Computed values

Compound	System	Method	Remark	Lower limit of log10 of the uptake rate on Ru(0001) over that on ZnO (150 °C)	Lower limit of log10 of the uptake rate on Ru(0001) over that on ZnO (250 °C)	Lower limit of log10 of the uptake rate on Ru(0001) over that on ZnO (350 °C)	Upper limit of log10 of the uptake rate on Ru(0001) over that on ZnO (150 °C)	Upper limit of log10 of the uptake rate on Ru(0001) over that on ZnO (250 °C)	Upper limit of log10 of the uptake rate on Ru(0001) over that on ZnO (350 °C)
bare Ru(0001) versus hydroxylated wurtzite ZnO(0001), with 5.6 bridging OH per nm²	initial uptake of bis(cyclopentadienyl)ruthenium with no inhibitor, gas-phase precursor at a pressure of 10 Pa	transition-state theory on rev-vdW-DF2//r²SCAN+rVV10 (no better than guessing on published processes)	this method missed its lab check on sticking probabilities; first steps on ideal surfaces, not a film's selectivity; the limits are for a further step that takes 1 s or no time; this approach missed its lab check on selectivity; uptake on Ru(0001) may be too high	16.5	14.2	12.7	18.5	15.9	14.0